DFT results

At the r2SCAN meta-GGA level, La2Pd4AuP3 [P-4m2] shows a nearest-neighbour Pd–P distance of 2.32 Å, a nearest-neighbour Pd–Au distance of 2.62 Å and a nearest-neighbour La–Pd distance of 3.21 Å.